{"compound": "low quartz (SiO₂)", "system": "nearest-neighbor Mg_Si–Kᵢ pair, charge 0, spin 1/2, about C1 symmetry, nucleus: Si with 4 O at 1.60 to 1.63 Å, 1.63 Å from the atom with the most spin", "method": "PBEsol on HSE06 geometries", "remark": "HSE06, which gave the structure, may spread the hole too far", "N↑ − N↓ in the atom's Voronoi cell [electrons]": -0.002}
{"compound": "wurtzite AlN", "space_group": "P6₃mc, no. 186", "system": "nearest-neighbor Ge_Al–Zr_Al pair, charge -1, spin 1/2, about Cs symmetry, nucleus: Zr with 4 N at 2.01 to 2.28 Å and 1 Ge at 2.60 Å, part of the defect and with the most spin", "method": "PBEsol on HSE06 geometries", "N↑ − N↓ in the atom's Voronoi cell [electrons]": 0.429}
{"compound": "HfZrO4", "space_group": "Pc", "system": "Ta on Hf's site, polar orthorhombic phase, Hf and Zr in alternate (001) planes, charge 0, spin 1/2, about C1 symmetry, nucleus: Ta with 7 O at 2.03 to 2.27 Å, part of the defect and with the most spin", "method": "DD-PBE0 on HSE06 geometries", "N↑ − N↓ in the atom's Voronoi cell [electrons]": 0.681}
{"compound": "baddeleyite-type HfO₂", "system": "nearest-neighbor C_O–S_O pair, charge -1, spin 1/2, on the O site with 4 Hf at a mean 2.20 Å and the O site with 3 Hf at a mean 2.08 Å, about C1 symmetry, nucleus: Hf with 6 O at 2.10 to 2.23 Å, 1 C at 2.20 Å and 1 S at 3.02 Å, 2.2 Å from the atom with the most spin", "method": "DD-PBE0 on HSE06 geometries", "remark": "this charge is never the stable one", "N↑ − N↓ in the atom's Voronoi cell [electrons]": 0.002}
{"compound": "beta-Ga2O3", "space_group": "C2/m", "system": "Al on Ga's site next to Ca on Ga's site, charge +1, spin 1, on the Ga site with 6 O at a mean 2.00 Å and the Ga site with 6 O at a mean 2.00 Å, about C1 symmetry, nucleus: Ca with 6 O at 2.12 to 2.31 Å, part of the defect, 2.31 Å from the atom with the most spin", "method": "r²SCAN on HSE06 geometries", "N↑ − N↓ in the atom's Voronoi cell [electrons]": -0.006}
{"compound": "zinc-blende GaAs", "space_group": "F4̄3m, no. 216", "system": "nearest-neighbor As_Ga–Ga_As pair, charge -1, spin 1/2, about C3v symmetry, nucleus: Ga with 3 Ga at 2.39 Å and 1 As at 2.49 Å, part of the defect, 4.03 Å from the atom with the most spin", "method": "r²SCAN on HSE06 geometries", "remark": "this charge is never the stable one", "N↑ − N↓ in the atom's Voronoi cell [electrons]": 0.033}
{"compound": "rutile SnO₂", "space_group": "P4₂/mnm, no. 136", "system": "nearest-neighbor Al_Sn–Sb_Sn pair, charge +1, spin 1/2, about C1 symmetry, nucleus: Sn with 6 O at 2.03 to 2.22 Å, 2.22 Å from the atom with the most spin, the higher in isotropic coupling's size of 2 such", "method": "DD-PBE0 on HSE06 geometries", "N↑ − N↓ in the atom's Voronoi cell [electrons]": -0.006}
{"compound": "4H-SiC", "system": "Re_Si center, 4H polytype, charge 0, spin 1/2, on the hexagonal site of Si, about Cs symmetry, nucleus: C with 3 Si at 1.86 to 1.87 Å and 1 Re at 2.01 Å, 2.01 Å from the atom with the most spin", "method": "r²SCAN on HSE06 geometries", "remark": "a mean over unlike nuclei or directions", "N↑ − N↓ in the atom's Voronoi cell [electrons]": 0.036}
{"compound": "cubic Y₂O₃", "system": "nearest-neighbor F_O–F_O pair, charge -1, spin 1/2, about C1 symmetry, nucleus: Y with 4 O at 2.19 to 2.34 Å and 1 F at 2.34 Å, with the most spin", "method": "HSE06", "N↑ − N↓ in the atom's Voronoi cell [electrons]": 0.215, "s-orbital spin population in the atom's PAW sphere [electrons]": 0.013, "p contribution to the site's PAW-sphere spin magnetisation [electrons]": 0.024, "d-orbital spin population in the atom's PAW sphere [electrons]": 0.119, "f-projected spin magnetization within the atom's PAW sphere [electrons]": 0.003}
{"compound": "beta-Si₃N₄", "system": "nearest-neighbor P_Si–Ti_Si pair, charge 0, spin 1/2, about C1 symmetry, nucleus: Si with 4 N at 1.68 to 1.76 Å, 2.99 Å from the atom with the most spin", "method": "PBEsol on HSE06 geometries", "N↑ − N↓ in the atom's Voronoi cell [electrons]": 0.024}
{"compound": "monoclinic ZrO2", "space_group": "P21/c", "system": "Cl on O's site next to Y on Zr's site, charge -1, spin 1/2, on the O site with 3 Zr at a mean 2.09 Å, about C1 symmetry, nucleus: Cl with 2 Zr at 2.44 to 2.46 Å, 3 O at 2.62 to 2.75 Å and 1 Y at 2.67 Å, part of the defect, 2.46 Å from the atom with the most spin", "method": "r²SCAN on HSE06 geometries", "N↑ − N↓ in the atom's Voronoi cell [electrons]": 0.013}
{"compound": "hexagonal La₂O₃", "system": "Sb_La center, charge +1, spin 1/2, about C3v symmetry, nucleus: La with 7 O at 2.34 to 2.66 Å, 3.65 Å from the atom with the most spin, mean of 3 alike", "method": "r²SCAN on HSE06 geometries", "remark": "this charge is never the stable one", "N↑ − N↓ in the atom's Voronoi cell [electrons]": 0.002}
{"compound": "HfSiO4", "space_group": "I41/amd", "system": "vanadium (V, which isn't a vacancy) on Hf's site, charge 0, spin 1/2, about D2d symmetry, nucleus: O with 1 Si at 1.63 Å and 2 Hf at 2.12 to 2.26 Å, 4.33 Å from the atom with the most spin, mean of 8 alike", "method": "r²SCAN on HSE06 geometries", "N↑ − N↓ in the atom's Voronoi cell [electrons]": 0.000}
{"compound": "rutile TiO₂", "space_group": "P4₂/mnm, no. 136", "system": "Ni_Ti center, charge -1, spin 1/2, about C2h symmetry, nucleus: Ti with 6 O at 1.86 to 2.01 Å, 3.53 Å from the atom with the most spin, mean of 4 alike", "method": "HSE06", "N↑ − N↓ in the atom's Voronoi cell [electrons]": 0.010, "d-orbital spin population in the atom's PAW sphere [electrons]": 0.011}
{"compound": "diamond cubic Si", "space_group": "Fd-3m", "system": "Sn on Si's site next to interstitial Ni, charge +1, spin 1/2, about Cs symmetry, nucleus: Si with 4 Si at 2.36 Å, 5.9 Å from the atom with the most spin, mean of 2 alike", "method": "DD-PBE0 on HSE06 geometries", "remark": "sensitive to the k-mesh", "N↑ − N↓ in the atom's Voronoi cell [electrons]": 0.017}
{"compound": "wurtzite GaN", "space_group": "P6₃mc, no. 186", "system": "nearest-neighbor Mn_Ga–Nᵢ pair, charge -1, spin 2, about Cs symmetry, nucleus: Mn with 5 N at 1.92 to 2.12 Å, part of the defect and with the most spin", "method": "HSE06", "N↑ − N↓ in the atom's Voronoi cell [electrons]": 3.962, "s-orbital spin population in the atom's PAW sphere [electrons]": 0.026, "p contribution to the site's PAW-sphere spin magnetisation [electrons]": 0.066, "d-orbital spin population in the atom's PAW sphere [electrons]": 3.780}